Computed values

monoclinic SnGe2S3 in P2_1/m, No. 11
functional: r²SCAN+rVV10
theoretical density: 4.370 g/cm³
mean nearest-neighbour (NN) spacing: 2.443 Å
a-axis length: 5.672 Å
b: 3.737 Å
c-axis length: 12.99 Å
cell angle beta (conventional cell): 96.27 deg

orthorhombic Ni5Cu7 in Cmmm, No. 65
functional: optB88-vdW
remark: doubtful: it includes the strain energy of another functional's geometry
enthalpy of formation: 0.03 eV/atom

LaPd2Al2 in P4/nmm, +1.5% biaxial strain in the (001) plane
functional: optB88-vdW
remark: doubtful
D(E) averaged from about 0.2 eV below to about 0.2 eV above EF: 0.656 states/eV per atom

rhombohedral C4F6 in R-3m, No. 166
functional: HSE06+D3
calculated band-gap energy: 7.71 eV

rhombohedral SrScS2 in R-3m, No. 166
functional: HSE06
ΘD (elastic): 434.1 K

Y2PdPb in P21/m, on the lattice of Y2PdGe
functional: r2SCAN
mean nearest-neighbour (NN) spacing: 2.875 Å
⟨d⟩ from the Pb site to its 9 NNs: 3.029 Å

tetragonal Ti2Rh in I4/mmm, No. 139
functional: r2SCAN
a-axis length: 3.049 Å
c-axis length: 9.811 Å
theoretical density: 7.232 g/cm³
mean nearest-neighbour (NN) spacing: 2.676 Å
shortest center-to-vertex distance in the Rh coordination polyhedron: 2.676 Å
maximum first-shell bond length around rhodium: 2.676 Å
experimental value: a = 3.078, c = 9.882 Å (MoSi2 type); Ti2Rh (phase not stated): density 6.76 g/cm³

trigonal TaSn2SSe5 in P3m1, No. 156
functional: TASK
D(E) averaged from about 0.2 eV below to about 0.2 eV above EF: 0.252 states/eV per atom

trigonal Sn2PtS6 in P-3m1, No. 164
functional: rev-vdW-DF2
G_VRH: 24.99 GPa
Young's modulus (Voigt–Reuss–Hill average): 61.96 GPa
elastic tensor component C11: 145.2 GPa
elastic tensor component C12: 40.61 GPa
elastic tensor component C13: 18.79 GPa

36H-SiC, +4.5% [0001] uniaxial strain, lateral dimensions fixed
functional: EDIP (force field)
E(ε) − E(0): 28.79 meV atom⁻¹
σ_uniaxial (tensile > 0): 19.41 GPa

monoclinic V10Ru in C2/m, No. 12, ε_biax = -1% in the (001) plane
functional: HSE06
calculated band-gap energy: 0.00 eV

CsOsF6 in R-3m
functional: PBEsol
maximum spin magnetic moment on a single atom: 2.074 μ_B

hexagonal UCoAl4 in P-62m, No. 189
functional: r2SCAN
remark: doubtful
D(E) averaged from about 0.4 eV below to about 0.4 eV above EF: 0.613 states/eV per atom
spin polarization ratio near the Fermi energy: 29.11 %
maximum spin magnetic moment on a single atom: 1.992 μ_B

MgTiCl6 in R-3
functional: evGW0@r²SCAN
calculated lowest direct bandgap: 4.607 eV

rhombohedral ZnMoF6 in R-3, No. 148
functional: PBEsol
remark: doubtful
extinction coefficient κ (λ = 589 nm): 0.001
extinction coefficient κ (λ = 193 nm): 0.594

tetragonal Al4GaN4As in I-4m2, No. 119
functional: r2SCAN
reflectance at 589 nm: 7.126 %
n(589 nm): 1.678
extinction coefficient κ (λ = 589 nm): 0.234
n(193 nm): 2.629
extinction coefficient κ (λ = 193 nm): 1.758

ZrOs2Sn in Fm-3m
functional: LDA
remark: doubtful: the gap is so narrow that the bands may be inverted
hole conductivity effective mass (directional harmonic mean): 0.124 m₀

ZnAlSbSe in R3m, on the lattice of CdAlSbSe
functional: HSE06
calculated band-gap energy: 0.79 eV

tetragonal Sr2Rh2GeSi in P4mm, No. 99, ε_biax = -3% in the (001) plane
functional: vdW-DF3-opt1
remark: doubtful
E(ε) − E(0): 17.00 meV atom⁻¹

monoclinic Mg2PbO4 in C2/m, No. 12
functional: WC
electron effective mass: 0.25 m₀

C5H4N2O3Se2 in P-1
functional: r²SCAN+D3(BJ)
average volume per atom: 11.6 Å^3/atom

Sc2Cr2CSi2 in C2/m, at 4 GPa
functional: MACE-MPA-0 (machine-learned potential)
average volume per atom: 14.0 Å^3/atom

Mg2Hg5Se2Te5 in R3m
functional: PET-OMat-S (machine-learned potential)
average volume per atom: 34.2 Å^3/atom

orthorhombic VO2 in Fmm2, No. 42
functional: LDA+U
magnetic moment: 0.33 μ_B/atom